Simulation summary

Task: estimate the GGA-PBEsol result for an Al4 Rh1 Ru3(100) slab (I4/mmm) (t_film = 6.3 Å).
Answer: E_surf 2.52 J/m2

Task: estimate the r²SCAN+SOC result for an Ag1 Au2 Ga2 Sc1(112̄0) slab (P3̄m1) (t_film = 8.9 Å) (remark: doubtful: it includes the strain energy of another functional's geometry).
Answer: E_surf 1.13 J/m2

Q: What does r²SCAN give for a Cd3 Se2 Te1(010) slab (Imm2) (t_film = 19.8 Å)?
A: The E_surf is 0.37 J/m2.

Q: What does LDA give for an Au1 Pd1 Si2 Sr1(100) slab (I4̄m2) (t_film = 8.7 Å) (remark: doubtful: it includes the strain energy of another functional's geometry)?
A: The E_surf is 1.17 J/m2.

Q: What does vdW-DF-C09 give for an In2 Pd1 Sn4 Sr2(101) slab (I4/mmm) (t_film = 17.0 Å) (remark: doubtful: it includes the strain energy of another functional's geometry)?
A: The E_surf is 0.76 J/m2.

Task: estimate the LDA result for an Ir1 Rh1 Si2 Zn4(112̄0) slab (P6̄m2) (t_film = 10.1 Å) (remark: doubtful: it includes the strain energy of another functional's geometry).
Answer: E_surf 2.00 J/m2

Task: estimate the GGA-PBEsol result for a Cd1 Se5 Sn4(100) slab (I4/mmm) (t_film = 8.4 Å).
Answer: E_surf 0.27 J/m2

Q: What does r²SCAN give for the (110) surface of Sr2AgBi (Fm-3m) (8.4 Å film)?
A: The E_surf is 0.54 J/m2.

Q: What does GGA-PBEsol give for an Al3 As2 P1(010) slab (Imm2) (t_film = 11.9 Å)?
A: The E_surf is 0.81 J/m2.

Task: estimate the WC result for an Al2 Pd1 Pt8(001) slab (C2/m) (t_film = 5.9 Å) (remark: doubtful: it includes the strain energy of another functional's geometry).
Answer: E_surf 2.21 J/m2

Q: What does WC give for the (0001) surface of Rh3Pt (P63/mmc) (4.4 Å film) (remark: doubtful: it includes the strain energy of another functional's geometry)?
A: The E_surf is 2.08 J/m2.

Task: estimate the GGA-PBEsol result for an ordered Mg₀.₅Zn₀.₅La(110) slab (P4/mmm) (t_film = 8.0 Å).
Answer: E_surf 0.91 J/m2